Simulation summary

Formula	Space group	Case	Functional	Result
ZrSn5N8	F-43m	-	PET-OMAD-S (machine-learned potential)	lowest optical phonon frequency at Γ (imaginary shown as negative) 104.1 1/cm
SiSe2 (silicon(IV) selenide)	P3121	-	PET-OMat-S+D3(BJ) (machine-learned potential)	lowest optical phonon frequency at Γ (imaginary shown as negative) 40.20 1/cm
MoTiN2	P-6m2	same cell size and shape as HfMoN2	MACE-MPA-0 (machine-learned potential)	lowest optical phonon frequency at Γ (imaginary shown as negative) -137.0 1/cm
Si4CSn3	Pm	-	MACE-MPA-0 (machine-learned potential)	lowest optical phonon frequency at Γ (imaginary shown as negative) 56.96 1/cm
ordered ZnS0.5Se0.5	P3m1	ε = +2% along [11-20], all other strain components zero	PBE	lowest optical phonon frequency at Γ (imaginary shown as negative) 63.69 1/cm
NbVO4	Pmma	-	MACE-MPA-0 (machine-learned potential)	lowest optical phonon frequency at Γ (imaginary shown as negative) -721.9 1/cm
CdSnO3	R32	-1.5% biaxial strain in the (0001) plane	PBEsol	lowest optical phonon frequency at Γ (imaginary shown as negative) 82.94 1/cm
SnSi2	I-4m2	-1.6% (110) biaxial strain	PET-MAD-S 1.6 (machine-learned potential)	lowest optical phonon frequency at Γ (imaginary shown as negative) 70.45 1/cm
K2TiCl6	Fm-3m	on the lattice of Rb2TiCl6	PBE	lowest optical phonon frequency at Γ (imaginary shown as negative) -38.17 1/cm; ε_∞ (isotropic average) 3.009; n_avg (long-wavelength limit, mean over directions) 1.734; refractive index difference n_e − n_o 0.000
cubic Laves phase lanthanum dialuminide	Fd-3m	-	PBEsol	lowest optical phonon frequency at Γ (imaginary shown as negative) 105.3 1/cm
FeB3N4	P-6m2	-	GFN1-xTB (tight binding)	lowest optical phonon frequency at Γ (imaginary shown as negative) -574.8 1/cm
Al2ScLuO6	Imm2	-	PBEsol	lowest optical phonon frequency at Γ (imaginary shown as negative) -77.89 1/cm; ε_∞ (isotropic average) 4.383; n_avg (long-wavelength limit, mean over directions) 2.094
TaSi7C8	R3m	-	SevenNet-0 (machine-learned potential)	lowest optical phonon frequency at Γ (imaginary shown as negative) 60.13 1/cm
ideal β-cristobalite silicon(IV) oxide	-	-0.5% (111) biaxial strain	non-SCC DFTB (tight binding)	lowest optical phonon frequency at Γ (imaginary shown as negative) -119.6 1/cm
Li2IrO3 (lithium iridate)	C2/m	-	PET-OMat-S (machine-learned potential)	lowest optical phonon frequency at Γ (imaginary shown as negative) -150.8 1/cm
ZrSSe	C2/m	uniaxial strain ε = -0.75% along [010]	PET-OMat-S+D3(BJ) (machine-learned potential)	lowest optical phonon frequency at Γ (imaginary shown as negative) 68.49 1/cm
Cd6S3Se2Te	P3m1	-	SevenNet-l3i5 (machine-learned potential)	lowest optical phonon frequency at Γ (imaginary shown as negative) 20.43 1/cm
ordered Zn0.5Hg0.5Br2	-	two-dimensional structure	PBE	lowest optical phonon frequency at Γ (imaginary shown as negative) -122.7 1/cm
fluorite-type magnesium difluoride	-	ε = -3% along [110], all other strain components zero	vdW-DF-cx	lowest optical phonon frequency at Γ (imaginary shown as negative) 292.6 1/cm
Cs4NBr	P-43m	-	PET-OMat-S (machine-learned potential)	lowest optical phonon frequency at Γ (imaginary shown as negative) 22.51 1/cm
ordered In0.8Ga0.2P0.2Sb0.8	Cm	-	PET-MAD-S 1.6+D3(BJ) (machine-learned potential)	lowest optical phonon frequency at Γ (imaginary shown as negative) 40.08 1/cm
AlN (aluminium nitride)	Fm-3m	+0.8% (111) biaxial strain	PBE+D2	lowest optical phonon frequency at Γ (imaginary shown as negative) 440.8 1/cm
Ni2Ir3Ag	P3m1	-	PET-OMat-S (machine-learned potential)	lowest optical phonon frequency at Γ (imaginary shown as negative) 39.06 1/cm
Si3Fe	Fm-3m	-	MACE-MPA-0 (machine-learned potential)	lowest optical phonon frequency at Γ (imaginary shown as negative) -69.60 1/cm